Simulation summary

We ran r2SCAN+rVV10 on strontium zirconium lead oxide (Sr2ZrPbO6) (space group P2_1/c) (remark: doubtful: it includes the strain energy of another functional's geometry) and found that its heat of formation is -2.88 eV per atom.